Calculated properties

Ba3SrSn2O8 in Amm2 / DFT (r2SCAN) / mixing enthalpy with respect to I4/mmm Ba2SnO4 and I4/mmm Sr2SnO4: 8.256 meV/atom